compound	theory	lattice constant a [Å]	density [g/cm³]	mean distance to the nearest neighbour [Å]	shortest distance between two atoms [Å]	expt.
B1 scandium monosulfide	DFT-PBEsol	5.153	3.740	2.576	2.576	a = 5.192 Å (NaCl type), density 3.66 g/cm³ (x-ray)